crystal, functional, remark, adsorption energy relative to the free atom (negative = bound) [eV]
niobium adatom on rhodium (110), r²SCAN+rVV10, "this method missed its lab check on metal adatoms; the adatom is metastable, as it's lower once it enters or rearranges the surface; the slab's magnetism may be an artefact", -7.359
a single Ni adatom on Ta(110) under 3% of biaxial tension, RPBE, the same calculation in r2SCAN+rVV10 missed its lab check on metal adatoms, -4.524
single Si adatom on α-quartz SiO2(0001) with 9.7 geminal silanols per nm², r²SCAN+rVV10, "not checked against measurements; the adatom is only metastable, as it can react with the surface", -0.883
aluminum adatom on tungsten (211), r²SCAN+rVV10, this method missed its lab check on metal adatoms; the program warned about an electronic state; the slab's magnetism may be an artefact, -5.044